Computed values

cubic Mg₃Pd₃As₄ (P4̄3m) / PBEsol / bulk modulus: 80 GPa
alpha-gallium oxide (R3̄c), at 15 GPa / PBEsol / lattice constant a: 4.919 Å / lattice constant c: 13.12 Å / density: 6.792 g/cm³ / mean distance to the nearest neighbour: 1.893 Å / mean distance from the Ga site to its 6 nearest neighbours: 1.967 Å [expt.: Ga2O3 (corundum, R-3c) at ambient pressure: a = 4.982, c = 13.439 Å; Ga2O3 (α, R-3c) at ambient pressure: density = 6.4 g/cm³]
δ3-molybdenum mononitride, -1.5% biaxial strain in the (0001) plane / PET-OMAD-S (machine-learned potential) / energy relative to the unstrained cell: 7.520 meV/atom / mean in-plane stress, positive in tension: -8.445 GPa
antiperovskite Ca₃PbO / r²SCAN / energy of formation: -1.78 eV per atom